{"compound": "Pt5SSe8Te", "space_group": "P3m1, no. 156", "system": "neutral Se on the Pt site (Se_Pt) (site 1 of 5), 45-atom cell, chemical potentials of the pure elements", "method": "PET-MAD-S 1.6 (machine-learned potential)", "remark": "doubtful: it includes the strain energy of another functional's geometry", "defect formation energy [eV]": 2.26}